[LAK ΔSCF on r²SCAN geometries] amorphous 5:1:3 indium-gallium-zinc oxide, O atom (neighbours Zn at 2.02 Å (which has 3 O), Zn at 2.04 Å (4 O), In at 2.12 Å (5 O), In at 2.18 Å (5 O); 2.82 Å from the defect) at an O vacancy holding one H (charge +1; as H on metal; the missing O was bonded to 2 In and 2 Zn; nearest metals In at 1.9 Å, Zn at 2.0 Å, Zn at 2.4 Å, In at 2.6 Å and Ga at 3.5 Å) (remark: not checked against measurements; a learned potential made the glass; without the cell's charged background, about 0.2 eV higher per unit of positive charge): core-level O 1s binding-energy shift (relative to its element's mean in the defect-free film) = 0.43 eV
[DFT-r2SCAN] NiSi2 (space group Fm-3m), fluorite-type structure, in shear on (111) along [11-2], other stresses relaxed: distance between the Si-Si neighbours that the load stretches most (at 0% shear strain) = 2.692 Å, distance between the Si-Si neighbours that the load stretches most (at 1.4% shear strain) = 2.705 Å, distance between the Si-Si neighbours that the load stretches most (at 3.5% shear strain) = 2.725 Å, distance between the Si-Si neighbours that the load stretches most (at 7% shear strain) = 2.756 Å, distance between the Si-Si neighbours that the load stretches most (at 10.5% shear strain) = 2.787 Å, distance between the Si-Si neighbours that the load stretches most (at 14% shear strain) = 2.821 Å
[r²SCAN with HSE06 band edges] InAl3P4 (space group P-43m), interstitial Cr, an ordered alloy (remark: a lower state may be missing; such peaks were too low in GaN): emission peak if radiative (electron capture at charge +2) = 1.82 eV
[r²SCAN-D4/SMD//B3LYP-D4] aqueous Si-O scission with HF as the etching species (Si(OH)3-OSi(OH)3 cluster for SiO2), 2 further explicit waters, etchant at 1 mol/L, associative path (remark: this method missed its lab check): Gibbs energy of the reactant complex relative to the separated reactants (25 °C) = -0.9 kJ/mol, Gibbs energy of the first transition state relative to the separated reactants (Si-F forms and H transfer, 25 °C) = 47.2 kJ/mol, Gibbs energy of the first intermediate relative to the separated reactants (adduct, 25 °C) = 29.5 kJ/mol, Gibbs energy of the second intermediate relative to the separated reactants (adduct, 25 °C) = 30.4 kJ/mol, Gibbs energy of the third transition state relative to the separated reactants (Si-O breaks, 25 °C) = 32.7 kJ/mol, Gibbs energy of the product complex relative to the separated reactants (25 °C) = 0.2 kJ/mol
[r²SCAN+rVV10] polar orthorhombic HfO2 (space group Pca2_1) with 12.5% of the cations replaced by Y and 6.25% by W, stress-free, one quasi-random Hf26Y4W2O64 cell, lowest unconstrained path found for polarization reversal in 32 formula units (remark: the saddle is unconfirmed): volume per cation site (at the transition state) = 34.22 Å³, theoretical band gap (at the transition state) = 2.97 eV
[RPBE//rev-vdW-DF2] CH3CCHCCH2* → CH3CCHCCH* + H* on the Sc/Si-terminated ScSi(010) surface (lattice constants c < a < b) (remark: not checked against measurements): reaction energy (each species adsorbed separately) = -0.10 eV
[rev-vdW-DF2] CuI* → Cu* + I* on θ-CuAl2(001) (Al-terminated) with 6.8 CH3/nm² preadsorbed, 1.46 nm² cell (remark: this method missed its lab check on clean surfaces' barriers; the surface itself rearranges; the layer rearranges into a higher form than its reference, and a lower one may exist; no saddle, as the path falls straight to the products): energy of the proposed path's top above the adsorbed reactant = 0.15 eV, energy of the proposed path's top relative to the gas-phase reactant = -2.71 eV
[DFT-r2SCAN] TiN (space group Fm-3m), in shear on (111) along [1-10], other stresses relaxed: lowest phonon frequency (over a small supercell's wavevectors without the translations, negative if imaginary, at 14% shear strain) = 1.86 THz, lowest phonon frequency (over a small supercell's wavevectors without the translations, negative if imaginary, at 17.5% shear strain) = 0.51 THz
[ωB97M-V/SMD//B3LYP-D4] oxidation of the Si-Si bond of cluster-model silicon, SiH3-SiH3, by H2O2 in water, 1 further explicit water, etchant at 1 mol/L, one-step oxidation (remark: this method missed its lab check): electronic energy of the reactant complex relative to the separated reactants = -13.0 kJ/mol, electronic energy of the transition state relative to the separated reactants (2 Si-O bonds form, Si-Si breaks and O-O breaks) = 90.7 kJ/mol, electronic energy of the product complex relative to the separated reactants = -524.0 kJ/mol
[r²SCAN+rVV10] 5-layer stack of InSe in AbbA BccB AbbA BccB CaaC stacking, sites lettered from the bottom, anions in capitals: lattice constant (fixed at the lone layer's) = 4.005 Å
[PBEsol ΔSCF on r²SCAN+rVV10 geometries] hydroxylated wurtzite ZnO(0001) surface with 5.6 OH per nm² in bridge sites, surface Zn atom (bonded to 4 O; 1.3 Å below the adsorbate-free surface's top heavy atom; one of 2 alike) beside reacted HCl (split into Cl (on Zn) and H (on O)), coverage 0.92 per nm² (remark: its lab check passed, but had no case like this; the slab has an unscreened polarization field; the slab's own field lowers the top's lines by roughly 0.2 eV against the substrate's; its calibration, in a metal, may not carry over; other products may be lower): core-level Zn 2p3/2 binding energy (from the vacuum level of the adsorbate-free surface, calibrated to one measured line) = 1024.52 eV
[DFT-HSE06] O_i defect in amorphous In-Ga oxide, cation ratio In:Ga = 1:1, at a site where it rests at charge 0 as a peroxide ion, with O bonded to Ga at 1.89 Å, In at 2.21 Å, and O bonded to In at 2.15 Å, Ga at 2.27 Å, In at 2.37 Å (remark: a learned potential made the glass; not checked against measurements, and a related check on crystals missed; one site in one model): transition level above valence band (0/-2) = 1.36 eV